Calculated properties

Within SevenNet-l3i5 (machine-learned potential), ZnSiN2 (zinc silicon nitride) in P21/c, No. 14 is found to have an average volume per atom of 11.1 Å^3/atom.

TaTiN in P4/nmm, No. 129 (-1% biaxial strain in the (100) plane) was studied in DFT-PBE, where its calculated bandgap energy equals 0.00 eV.